Computed values

## coincidence interface of NiAl(110) with Si-terminated 3C-SiC(111), commensurate 10:14 interface supercell, rotated 10.9°, SiC strained 1.4%/-0.6%
PBEsol results
remark: not checked against measurements; an idealized interface
work of cleaving inside the NiAl, leaving its interfacial layer attached: 3.55 J m⁻²